Computed values

When CuZr2As (space group P2_1/m) is calculated with r²SCAN, the absolute value of the nuclear quadrupole coupling constant of arsenic is 19.0 MHz and the maximum arsenic nuclear quadrupole resonance (NQR) frequency is 10.5 MHz. When Ti4MoTe4 (space group I4/m) is calculated with r²SCAN, the absolute value of the nuclear quadrupole coupling constant of molybdenum is 8.89 MHz, the maximum molybdenum nuclear quadrupole resonance (NQR) frequency is 2.67 MHz, the EFG Vzz (Te) is 13.4 ×10²¹ V/m² and the EFG asymmetry (Te) is 0.80. When CuBO2 (space group I-42d) is calculated with r²SCAN, the absolute value of the nuclear quadrupole coupling constant of boron is 0.076 MHz, the maximum boron nuclear quadrupole resonance (NQR) frequency is 0.038 MHz, the EFG Vzz (O) is 9.09 ×10²¹ V/m², the EFG asymmetry (O) is 0.63, the absolute value of the nuclear quadrupole coupling constant of oxygen is 5.63 MHz and the maximum oxygen nuclear quadrupole resonance (NQR) frequency is 1.58 MHz. We ran r²SCAN on InMgCa (space group P6_3/mmc) and found that its absolute value of the nuclear quadrupole coupling constant of magnesium is 9.02 MHz, its maximum magnesium nuclear quadrupole resonance (NQR) frequency is 2.71 MHz, its EFG Vzz (In) is 16.8 ×10²¹ V/m², its EFG asymmetry (In) is 0.00, its absolute value of the nuclear quadrupole coupling constant of indium is 313 MHz and its maximum indium nuclear quadrupole resonance (NQR) frequency is 52.2 MHz.